First-principles data

compound	symmetry	system	method	result
Ba5AgAu	No. 11	-	r2SCAN	silver electric field gradient (Vzz) -3.91 ×10²¹ V/m²; Ag quadrupolar asymmetry parameter ηQ 0.00; gold electric field gradient (Vzz) -16.4 ×10²¹ V/m²; Au quadrupolar asymmetry parameter ηQ 0.14; Au quadrupolar coupling constant CQ (absolute value) 217 MHz; Au NQR frequency ν_NQR (highest line) 109 MHz
ScAuSi	No. 189	-	r2SCAN	Au quadrupolar coupling constant CQ (absolute value) 130 MHz; Au NQR frequency ν_NQR (highest line) 73.2 MHz
Co3Ni12Ir	No. 123	193Ir nuclear gamma resonance (NGR) spectrum	r2SCAN	nuclear quadrupole splitting of Ir -0.55 mm/s; iridium electric field gradient (Vzz) -3.59 ×10²¹ V/m²; Ir quadrupolar asymmetry parameter ηQ 0.00
Ca2CoIr2	No. 71	-	r2SCAN	iridium electric field gradient (Vzz) 17.4 ×10²¹ V/m²; Ir quadrupolar asymmetry parameter ηQ 0.25; Ir quadrupolar coupling constant CQ (absolute value) 343 MHz; Ir NQR frequency ν_NQR (highest line) 173 MHz